Calculations on a sheet of VSn2SSe5 [Cm] (1 layer) with PBE+D3(BJ) (remark: doubtful) yield a work function φ of 5.68 eV.
Calculations on hexagonal MoP (11-20) (thickness t = 9.6 Å) with GGA-PBEsol yield a work function φ of 4.58 eV.
With r²SCAN, we obtain for a (100) surface slab of SnGeSiN<sub>4</sub> (thickness ≈ 14 Å, indices referred to the ordered cell, Zr substituted for the outermost Sn) a work function φ of 4.04 eV.
Calculations on the (100) surface of SrPdCdGa2 [P4/nmm] (8.8 Å film) with GGA-PBE yield a work function φ of 3.49 eV.
Calculations on ScVGe<sub>4</sub> (110) [F222] (thickness t = 6.5 Å) with LDA yield a work function φ of 4.21 eV.
With GGA-PBE, we obtain for Co<sub>2</sub>Pd (110) [I4/mmm] (thickness t = 3.7 Å) a work function φ of 4.73 eV.
Calculations on a sheet of HfSeTe [P3m1] (2 layers) with PBE+D3(BJ) (remark: doubtful) yield a work function φ of 4.76 eV.
With PW91, we obtain for ordered W<sub>0.5</sub>Mo<sub>0.5</sub>O<sub>2</sub> (100) [Cmmm] (thickness t = 3.5 Å) a work function φ of 5.69 eV.